Calculated properties

* rhombohedral lithium yttrium sulfide (LiYS<sub>2</sub>) [R-3m, No. 166], (10-14)-oriented surface: r²SCAN surface energy γ 0.52 J m-2
* monoclinic praseodymium iron silicide (PrFeSi<sub>2</sub>) [P2<sub>1</sub>/m, No. 11], (100)-oriented surface: r²SCAN surface energy γ 1.39 J m-2
* wurtzite LaN [P63mc], (10-10) surface: r²SCAN+rVV10 surface energy γ 0.98 J m-2
* tetragonal barium iridium germanide (BaIrGe<sub>3</sub>) [I4mm, No. 107], (110)-oriented surface: r²SCAN+rVV10 surface energy γ 1.28 J m-2
* monoclinic cesium copper oxide (Cs<sub>2</sub>Cu<sub>4</sub>O<sub>3</sub>) [C2/m, No. 12], (100)-oriented surface: r²SCAN+rVV10 surface energy γ 0.20 J m-2
* La2O2Te [I4/mmm], (001) surface: r²SCAN (remark: may be polar) surface energy γ 1.62 J m-2
* (211)-oriented tetragonal Ba-Pt-Tl compound BaPtTl surface [P4/nmm, No. 129]: r²SCAN (remark: perhaps lowered by a distortion) surface energy γ 0.46 J m-2
* SrNi2Ge2 [I4/mmm], (103) surface, no spin: r²SCAN surface energy γ 0.90 J m-2
* (0001)-oriented hexagonal Ba-Pt-Zn compound BaPtZn surface [P6<sub>3</sub>/mmc, No. 194]: r²SCAN+rVV10 surface energy γ 0.92 J m-2
* TiRe4OsN2 [P-6m2], (20-21) surface: r²SCAN surface energy γ 3.37 J m-2
* orthorhombic copper niobium molybdenum sulfide (CuNbMoS<sub>4</sub>) [Pmm2, No. 25], (101)-oriented surface: r²SCAN surface energy γ 1.27 J m-2
* (0001)-oriented trigonal CeThN<sub>3</sub>H surface [P3m1, No. 156]: r²SCAN+rVV10 (remark: may be polar) surface energy γ 1.27 J m-2